* monoclinic ZrO2 (P21/c), Nb on Zr's site next to a vacancy of O, charge 0, spin 1/2, on the O site with 4 Zr at a mean 2.21 Å, about C1 symmetry, nucleus: Zr with 7 O at 2.05 to 2.27 Å, 3.57 Å from the atom with the most spin: HSE (remark: hardly checked against measurements for such a metal; the isotropic part is numerically unsure by about 3 MHz; the isotropic part lacks core polarization) principal ⁹¹Zr hyperfine value (smallest in size) -4.33 MHz, principal ⁹¹Zr hyperfine value (middle in size) -5.15 MHz, principal ⁹¹Zr hyperfine value (largest in size) -5.97 MHz